Crystal  Symmetry  Theory  Shear modulus [GPa]  Young's modulus [GPa]
cubic FeI3  #227  r2SCAN+U+rVV10  12  30